First-principles data

According to r²SCAN, SrCaF4 in Pmc2_1 has a net moment of 0.00 μB per atom.
According to r²SCAN, Sr2Pm4H2O7 in C2/m (remark: 4f moments left out) has a net moment of 0.00 μB per atom.
At the r²SCAN level, YMnPO in R-3m shows a net moment of 0.00 μB per atom.
According to GGA-PBE, BaPb in P2_12_12_1 has a net moment of 0.00 μB per atom.
According to r2SCAN+rVV10, ZrIBr2 in Pmmn has a net moment of 0.00 μB per atom.
According to r2SCAN0, fluorite-type SrCl2 in Fm-3m has a net moment of 0.00 μB per atom.
At the optB86b-vdW level, Rb2PdS2 in Immm shows a net moment of 0.00 μB per atom.
At the r2SCANh level, lead sulfate in I-42m shows a net moment of 0.00 μB per atom.
According to r2SCAN+rVV10, Cs2Hg3Ge2Te8 in C2 has a net moment of 0.00 μB per atom.
According to r2SCAN+rVV10, Tl2AuSbSe4 in I-42m has a net moment of 0.00 μB per atom.
At the r2SCAN+rVV10 level, BaBi2O4 in C2/m shows a net moment of 0.00 μB per atom.
According to GGA-PBE, CsTaN2 in I-42d has a net moment of 0.00 μB per atom.
According to r²SCAN, La2PtAs in I4_1/amd has a net moment of 0.00 μB per atom.
At the r2SCAN+rVV10 level, CaCd2As2 in P-3m1 shows a net moment of 0.00 μB per atom.
According to r2SCAN+rVV10, Hf2IBr3 in Cm has a net moment of 0.00 μB per atom.
At the r²SCAN level, Co4H in I4/mmm shows a net moment of 1.40 μB per atom.
At the r²SCAN level, BaMg2Bi2 in P-3m1 shows a net moment of 0.00 μB per atom.
At the GGA-PBE level, Na3H(OH)2 in Ama2 shows a net moment of 0.00 μB per atom.
According to r²SCAN, BeMn2S4 in Fd-3m has a net moment of 1.14 μB per atom.
According to HSEsol, FrKAu2Cl6 in P1 has a net moment of 0.00 μB per atom.
At the r2SCAN+U level, Li11Mn5SbO18 in C2 (remark: the magnetic order is undecided) shows a net moment of 0.43 μB per atom.
At the HSE06 level, Li2ZnO2 in P-4m2 shows a net moment of 0.00 μB per atom.
At the r2SCAN+U level, lanarkite-type dilead molybdate shows a net moment of 0.00 μB per atom.
At the GGA-PBE level, Cs2HgPb in Cmcm shows a net moment of 0.00 μB per atom.